DFT results

potassium monouranate [I4/mmm], hydrogen at an interstitial site; r2SCAN with HSE06 band edges; unpaired electrons (charge +1): 0.00; unpaired electrons (charge 0): 1
ScAsS3 [Pnma], Se on As's site; r2SCAN+rVV10 with HSE06 band edges; unpaired electrons (charge +1): 0.00; unpaired electrons (charge 0): 1; unpaired electrons (charge -1): 0.00
aluminium nitride, molybdenum at an interstitial site; r2SCAN with HSE06 band edges (remark: further charges may be stable); unpaired electrons (charge +4): 0.00; unpaired electrons (charge +3): 3; unpaired electrons (charge +2): 2; unpaired electrons (charge +1): 1; unpaired electrons (charge 0): 0.00
Ca5ZnO6 [C2/m], F on O's site, site 8j at 0.24 0.34 0.75; r2SCAN with HSE06 band edges; unpaired electrons (charge +1): 0.00; unpaired electrons (charge 0): 1; unpaired electrons (charge -1): 0.00